DFT results

Formula & Space group & System & Method & Remark & Result \\
\hline
TaWMo$_{3}$N$_{5}$ & No. 156 & - & HSE06 & - & density of states within about 0.4 eV of the Fermi level 0.396 states/eV per atom \\
MgCu$_{6}$Zn$_{6}$ & No. 191 & $\mathrm{V_{Zn}}^{0}$ center (6-fold site), 39-atom cell & PBEsol & - & density of states within about 0.4 eV of the Fermi level 0.297 states/eV per atom \\
Sc4AgAl3 & Pmmm & neutral Ag-on-Al antisite (site 1 of 2), 32-atom cell & HSE06 & - & density of states within about 0.4 eV of the Fermi level 0.493 states/eV per atom \\
Mg$_{3}$Cu$_{2}$Zn$_{2}$P$_{4}$ & No. 164 & - & SOGGA & - & density of states within about 0.4 eV of the Fermi level 0.076 states/eV per atom \\
Mo$_{2}$S$_{3}$ & No. 11 & - & GFN1-xTB (tight binding) & doubtful: it relaxed to a cell whose proportions differ from the given one's by over 8% & density of states within about 0.4 eV of the Fermi level 0.366 states/eV per atom \\
MgZnGa & C2/m & neutral Ar interstitial, 24-atom cell & HISS & - & density of states within about 0.4 eV of the Fermi level 0.253 states/eV per atom \\
Ta$_{2}$Sn$_{2}$S$_{7}$Se & No. 156 & $\mathrm{As_{S}}$ center (site 1 of 7), 1 in 28 & r2SCAN+D3(BJ) & - & density of states within about 0.4 eV of the Fermi level 0.321 states/eV per atom \\
AgCu6In & P-6m2 & Pd substituting for Cu (site 1 of 2), 1 in 18 & r2SCAN & - & density of states within about 0.4 eV of the Fermi level 0.268 states/eV per atom \\
MnCu$_{2}$Ga & No. 123 & - & LDA & - & density of states within about 0.4 eV of the Fermi level 0.485 states/eV per atom; largest spin moment on one atom 2.997 μB \\
In2GaTe3 & P-3m1 & Si substituting for Ga, 1 in 4 & LDA & - & density of states within about 0.4 eV of the Fermi level 0.418 states/eV per atom \\
Ti2GaC & R3m & Si substituting for C, 1 in 7 & PBEsol & - & density of states within about 0.4 eV of the Fermi level 0.452 states/eV per atom \\
Mg$_{2}$Rh$_{2}$Si & No. 127 & - & MS2 & - & density of states within about 0.4 eV of the Fermi level 0.386 states/eV per atom \\
TaNbVC$_{2}$ & No. 160 & - & PBEsol & - & density of states within about 0.4 eV of the Fermi level 0.476 states/eV per atom \\
Ni$_{8}$SiGe$_{7}$ & No. 146 & - & LDA & - & density of states within about 0.4 eV of the Fermi level 0.469 states/eV per atom \\
Nb3W3Mo & Cm & - & HSE06 & - & density of states within about 0.4 eV of the Fermi level 0.521 states/eV per atom \\
Ca$_{5}$Ga$_{2}$Al & No. 69 & $\mathrm{V_{Ca}}^{0}$ center (14-fold site), 32-atom cell & HSE06 & - & density of states within about 0.4 eV of the Fermi level 0.535 states/eV per atom \\
CuGePSe & No. 160 & $\mathrm{Se_{Cu}}^{0}$ center, 28-atom cell & r2SCAN & - & density of states within about 0.4 eV of the Fermi level 0.292 states/eV per atom \\
ScRhAs & No. 157 & - & LDA & - & density of states within about 0.4 eV of the Fermi level 0.647 states/eV per atom \\
ZrTi2NiSi4 & Pm & - & PBEsol & - & density of states within about 0.4 eV of the Fermi level 0.588 states/eV per atom \\
NbVAl$_{2}$ & No. 123 & $\mathrm{Cr_{V}}$ center, 12.5% Cr & PBEsol & - & density of states within about 0.4 eV of the Fermi level 0.702 states/eV per atom; spin polarisation near the Fermi level 2.32 %; net spin moment of the cell 0.692 μB; largest spin moment on one atom 0.712 μB \\
HfZr$_{4}$C$_{4}$ & No. 87 & $\mathrm{V_{Zr}}^{0}$ center, 36-atom cell & r2SCAN & - & density of states within about 0.4 eV of the Fermi level 0.278 states/eV per atom \\
SrAg$_{2}$Zn & No. 160 & $\mathrm{H_{i}}^{0}$ center, 32-atom cell & PBEsol & - & density of states within about 0.4 eV of the Fermi level 0.415 states/eV per atom \\
WRh$_{3}$ & No. 194 & $\mathrm{Cr_{W}}$ center, 1 in 6 & HSE06 & - & density of states within about 0.4 eV of the Fermi level 0.521 states/eV per atom; spin polarisation near the Fermi level 6.74 %; net spin moment of the cell 2.548 μB; largest spin moment on one atom 3.263 μB \\
TiMoSe$_{4}$ & No. 8 & - & rVV10 & - & density of states within about 0.4 eV of the Fermi level 0.655 states/eV per atom \\
YPd$_{3}$AuB & No. 191 & $\mathrm{Ca_{Y}}$ center (18-fold site), 1 in 6 & PBEsol & - & density of states within about 0.4 eV of the Fermi level 0.357 states/eV per atom \\
V4Ru4Ir5 & I4/m & - & r2SCAN & - & density of states within about 0.4 eV of the Fermi level 0.851 states/eV per atom \\
CaLaBi6 & P4/mmm & As substituting for Bi (next to 8 Bi and 4 Ca), 1 in 24 & HSE12 & - & density of states within about 0.4 eV of the Fermi level 0.438 states/eV per atom \\
RuPt6Pd & P4/mmm & neutral Pd vacancy, 32-atom cell & HSE06 & - & density of states within about 0.4 eV of the Fermi level 0.970 states/eV per atom \\
L1₁-ordered PtCu & - & - & vdW-DF-cx & - & density of states within about 0.4 eV of the Fermi level 0.545 states/eV per atom \\
Zr$_{3}$AlC$_{2}$ MAX phase & - & $\mathrm{Mo_{Al}}$ center, 1 in 6 & r2SCAN+SOC & - & density of states within about 0.4 eV of the Fermi level 0.326 states/eV per atom \\
Yb4Bi3 & I-43d & neutral C interstitial, 28-atom cell & r2SCAN & doubtful: the average over energy may be far from the value at the Fermi level itself, and can even change the other way & density of states within about 0.4 eV of the Fermi level 7.678 states/eV per atom \\
Ag9Al2Sn & P4/mmm & - & PBEsol & - & density of states within about 0.4 eV of the Fermi level 0.295 states/eV per atom \\